Calculated properties

r²SCAN run on zinc-blende BP in #216, Ba(B) center (remark: this charge state isn't settled) finished: distance from the Ba atom to its nearest neighbour, P (charge +2) = 2.53 Å, displacement of the Ba atom from the lattice site (charge +2) = 0.55 Å